Simulation summary

rVV10 gives Nb2Se (space group P4/nmm) (+2% biaxial strain in the (001) plane, other dimensions held) a near-Fermi-level density of states (DOS, window half-width ≈ 0.2 eV) of 0.656 states/eV per atom, an elastic strain energy of 15.18 meV per atom and an average in-plane stress (tensile positive) of 5.900 GPa. PET-MAD-S 1.6 (machine-learned potential) predicts that AuCd4 (space group I4/mmm) has a formation energy per atom of -0.07 eV atom⁻¹. LDA gives Ta4AlGe (space group I422) an atomic volume of 16.2 Å^3/atom. r2SCAN+D3(BJ) predicts that Al4P3As (space group R3m) has a calculated direct gap Eg,dir of 2.628 eV.